First-principles data

Cl_O (site 8 of 9) in Al2O3 (aluminum oxide) [Pm, No. 6] (substituted fraction x = 1/18) was studied in evGW0@r2SCAN, where its calculated maximum gap around the Fermi energy equals 3.713 eV and its calculated highest occupied to lowest unoccupied eigenvalue gap equals 2.835 eV. Experiment gives undoped Al2O3 (sapphire, R-3c) a band gap of 9.0 eV.